Simulation summary

HSE06 hybrid DFT predicts that Co4Pd5PtNi2 (P1) (P1 order with 25% unlike pairs) (remark: doubtful: it includes the strain energy of another functional's geometry) has an energy relative to the P1 ordering with 40% unlike pairs of -5.198 meV/atom.